| Compound | Case | Method | Remark | Result |
|---|---|---|---|---|
| (100) facet of LiF | ligand transfer F* + SiHCl(CH3)2 → Cl* + SiHF(CH3)2, which hands Cl to a top Li atom (originally bonded to 5 F), 1.18 nm² surface cell | r2SCAN+rVV10 | not checked against measurements | adsorption energy E$_{ads}$ prior to reaction, with negative values for exothermic adsorption -0.37 eV; reaction energy with products still adsorbed, relative to the separated reactants 0.48 eV; reaction energy from the separated reactants to the separated products, in the surface's lowest form found -0.10 eV |
| monolayer WSe2 | etch step ClF3(g) → ClF2 (near the surface, with no covalent bond to it) + F (on 1 Se), where the ClF2 is held as an anion (ClF3 breaking its Cl-F bond), 1.51 nm² cell | HSE06-D3(BJ)//r2SCAN+rVV10 | not checked against measurements | adsorption energy ΔE$_{ads}$ of the unreacted species (more negative = more strongly bound) -0.36 eV; ΔE (separated reactants → product) -0.59 eV |
| β-Si$_3$N$_4$(0001) substrate with reactive-site densities of 6.0 NH$_2$/nm² and 6.0 NH/nm² | reaction N-H* + V(NMe2)4 → N-V(NMe2)3* + HNMe2 (first ligand exchange), 1.50 nm² surface cell | rev-vdW-DF2//r2SCAN+rVV10 | not checked against measurements | E$_{ads}$ of the unreacted molecule (negative = bound) -0.52 eV; reaction energy with both reactants and products at infinite separation -0.01 eV; reaction energy at the most stable site found, from separated reactants to separated products -0.12 eV; energy change from separated reactants to products still adsorbed on the surface 0.79 eV |
| pristine Au(111) surface | reaction H2 → H* + H* (dissociative adsorption), 1.16 nm² surface cell | r2SCAN+rVV10 | not checked against measurements | E$_{ads}$ of the unreacted molecule (negative = bound) -0.05 eV; reaction energy ΔE, separated reactants → product 0.15 eV |
| (2×1)-reconstructed Si(100) surface with each dimer atom capped by a single Br | etch step (*Si)2(*SiBr)SiBr + F2(g) → (*Si)2SiBrF + *SiBrF (F2 breaking the Si-Si dimer bond), 1.18 nm² surface cell | rev-vdW-DF2//r2SCAN+rVV10 | not checked against measurements | adsorption energy ΔE$_{ads}$ of the unreacted species (more negative = more strongly bound) -0.25 eV; ΔE (separated reactants → product) -6.03 eV; energy of reaction from isolated reactants to product at the most favorable site sampled -6.13 eV |
| α-cristobalite SiO$_2$(101) at a surface fluorine density of 4.9 nm⁻² | ligand transfer F* + WCl6 → Cl* + WFCl5, which hands Cl to a top Si atom (originally bonded to 3 O and 1 F), 1.63 nm² surface cell | rev-vdW-DF2//r2SCAN+rVV10 | not checked against measurements | adsorption energy E$_{ads}$ prior to reaction, with negative values for exothermic adsorption -0.35 eV; energy of the separated products relative to the separated reactants 0.28 eV; reaction energy with products still adsorbed, relative to the separated reactants -0.07 eV; product desorption energy 0.35 eV |
| chlorine-covered germanium (001) 2×1 surface | reaction SiH2(g) + Cl* → SiH2Cl* (insertion in a surface bond) at a surface Sn atom next to Ge, 2.56 nm² surface cell | ωB97M-V//r2SCAN+rVV10 with a CCSD(T) cluster correction | not checked against measurements; a structure isn't fully relaxed | E$_{ads}$ of the unreacted molecule (negative = bound) -1.50 eV; reaction energy ΔE, separated reactants → product -3.10 eV |
| dimerized diamond(100)-(2×1) surface with a full monolayer of F, one per dimer atom | etch step (*C)2(*CF)CF + H(g) → (*C)(*CF)CHF + *C• (H• breaking the C-C back bond), 1.01 nm² surface cell | ωB97M-V//r2SCAN+rVV10 | not checked against measurements | adsorption energy E$_{ads}$ prior to reaction, with negative values for exothermic adsorption 0.01 eV; ΔE$_{rxn}$ (separated reactants → product) 1.43 eV |
| 2×1-reconstructed Si$_{0.5}$Ge$_{0.5}$(100) surface, one Cl per dimer atom | etch step Cl(g) → Cl (on the site's own Ge), with none of the surface's bonds parted, though Ge-Ge is stretched to 3.0 Å (the first reaction of Cl• near the Ge-Si dimer bond of (*Ge)2(*SiCl)GeCl), before the step the site Ge has bonds of 2.16 (to Cl), 2.44 and 2.45 (to Ge) and 2.47 Å (to Si), 1.22 nm² slab cell | HSE06-D3(BJ)//r2SCAN+rVV10 | not checked against measurements; one random arrangement of the alloy; without the halogen atom's spin-orbit coupling | adsorption energy E$_{ads}$ prior to reaction, with negative values for exothermic adsorption -0.20 eV |
| H-terminated Ge(110) (one H per surface Ge atom) | etch step (*Ge)(*GeH)2Ge(OCH3) + HCl(g) → (*Ge)(*GeH)GeCl(OCH3) + *GeH2 (HCl breaking the Ge-Ge chain bond), 1.36 nm² surface cell | HSE06-D3(BJ)//r2SCAN+rVV10 | not checked against measurements | adsorption energy ΔE$_{ads}$ of the unreacted species (more negative = more strongly bound) -0.37 eV; ΔE (separated reactants → product) 0.52 eV |
| hydroxylated monoclinic ZrO2(-111), with 4.5 bridging OH per nm² | reaction O-Ti(NMe2)3* + H2O → O-Ti(NMe2)2(OH)* + HNMe2 (co-reactant's ligand exchange; following O-H* + Ti(NMe2)4 → O-Ti(NMe2)3* + HNMe2; the grafted Ti is bonded to two O of the surface), 1.33 nm² cell | HSE06-D3(BJ)//r2SCAN+rVV10 | not checked against measurements | binding energy of the reactant to the surface (negative if bound) -1.12 eV; E$_{rxn}$ (non-interacting reactants to non-interacting products) -0.53 eV; reaction energy from separated reactants to separated products at the most favorable site found -0.79 eV; relative energy of the adsorbed product state before desorption (separated reactants = 0) -0.30 eV |
| GaN (10$\bar{1}$0) surface, otherwise clean | reaction NH3(g) + CH3* → NH2* + CH4(g) (exchange with a surface group; the molecule's H atom bonds to the surface group's C atom, and the rest of the molecule stays on the surface) at a surface Ga atom, H* on an N next to the site, 1.32 nm² cell | HSE06-D3(BJ)//r2SCAN+rVV10 | not checked against measurements | E$_{ads}$ of the unreacted molecule (negative = bound) -1.67 eV; reaction energy with both reactants and products at infinite separation -0.39 eV; energy change from separated reactants to products still adsorbed on the surface -0.70 eV; desorption energy of the gaseous product 0.31 eV |